Simulation summary

Q: What does r2SCAN molecular dynamics give for a struck Si lattice atom in Si3N4 (β-Si3N4, 4-coordinated (N), 182 atoms at 0 K, PKA along hexagonal [-0.54 0.06 0.49 -1], 34° from the nearest bonded-neighbour direction, 0.3 Å impact parameter on the Si atom 3.0 Å ahead) (remark: not checked against measurements; there may be one vacancy fewer)?
A: The threshold displacement energy (for a Frenkel pair, not necessarily of the struck atom) is 93.0 eV.